According to SG4, intermetallic Cu3Sn in #194 has a density of states within about 0.4 eV of the Fermi level of 0.259 states/eV per atom.
According to PET-OMat-S+D3(BJ) (machine-learned potential), Zr2HfS3Se3 in #8 has a lowest optical phonon at the zone centre (negative if imaginary) of 58.80 cm⁻¹.
At the DFT-LDA level, the (100) surface of K3BiO4 (potassium bismuth oxide) in #2 (12.1 Å thick film) (remark: doubtful: it includes the strain energy of another functional's geometry) shows a surface energy of 0.50 J/m2.
At the r²SCAN level, intermetallic MnRhCoZn(110) in #216 (8.2 Å thick film) (remark: doubtful) shows a surface energy of 1.68 J/m2.